Crystal  Symmetry  Method  Remark  Formation energy [eV per atom]
WCo$_2$Ni$_2$Si$_7$  R3m, no. 160  LDA  doubtful: it includes the strain energy of another functional's geometry  -0.44